With r2SCAN, we obtain for the recoil ejection of Br from the surface of initially clean Cu(110) with 11.2 Br atoms added per nm² (PKA: Br with 4 Br–Cu bonds to the surface, depth from topmost atom: 2.79 Å, direction: outward normal, cell: 0.72 nm², temperature: 0 K) a mean length of its Br-Cu bonds to the surface (before the kick) of 2.61 Å, a Bader charge of the kicked Br (before the kick) of -0.47 e and a mean Bader charge of the Cu bonded to it (before the kick) of 0.41 e.